First-principles data

compound & symmetry & method & computed E_gap [eV] \\
\hline
BaUCl6 & R-3 & r2SCAN+U & 1.90 \\
trigonal Cr5 Se6 & No. 163 & HSE06 & 0.00 \\
monoclinic Cl6 Fe1 Sc1 Tl1 & No. 5 & HSE06 & 3.70 \\
triclinic P4 Pt1 Si4 & No. 1 & HSE06 & 0.35 \\